Computed values

When interstitial Ca in Al4Ca in I4/mmm (Ca-Ca dumbbell on Ca's site, oriented about ⟨001⟩) is calculated with PBEsol + dilute-defect thermodynamics with r2SCAN vibrations (remark: not checked against measurements), the log10 c_eq (per lattice site) at 400 °C, stoichiometric composition is -24.2, the log10 of the equilibrium defect concentration per lattice site at 400 °C with 0.2 at.% excess Al is -25.9 and the log10 of the equilibrium defect concentration per lattice site at 400 °C with 0.2 at.% excess Ca is -15.6. We ran PBEsol + dilute-defect thermodynamics with r2SCAN vibrations on interstitial Si in Ni2Si in Pnma (Si-Si dumbbell on Si's site, oriented about ⟨201⟩) (remark: not checked against measurements) and found that its log10 c_eq (per lattice site) at 400 °C, stoichiometric composition is -32.7, its log10 of the equilibrium defect concentration per lattice site at 400 °C with 0.2 at.% excess Ni is -35.8 and its log10 of the equilibrium defect concentration per lattice site at 400 °C with 0.2 at.% excess Si is -23.9. We ran PBEsol + dilute-defect thermodynamics with r2SCAN vibrations on an Al_Re center in Al6Re in #63 (remark: not checked against measurements) and found that its log10 c_eq (per lattice site) at 400 °C, stoichiometric composition is -10.7, its log10 of the equilibrium defect concentration per lattice site at 400 °C with 0.2 at.% excess Al is -2.7 and its log10 of the equilibrium defect concentration per lattice site at 400 °C with 0.2 at.% excess Re is -19.7. We ran RPBE + dilute-defect thermodynamics with r2SCAN vibrations on a Rh_Al center in RhAl (rhodium aluminide) in #221 (remark: not checked against measurements) and found that its log10 c_eq (per lattice site) at 400 °C, stoichiometric composition is -15.3, its log10 of the equilibrium defect concentration per lattice site at 400 °C with 0.2 at.% excess Al is -24.7 and its log10 of the equilibrium defect concentration per lattice site at 400 °C with 0.2 at.% excess Rh is -5.9.